Computed values

When In8AlGaP2As8 in Pm is calculated with HSEsol (remark: doubtful: it includes the strain energy of another functional's geometry), the ΔH_mix relative to In4AlPAs4 (R3m) and In4GaPAs4 (R3m) is 0.423 meV per atom.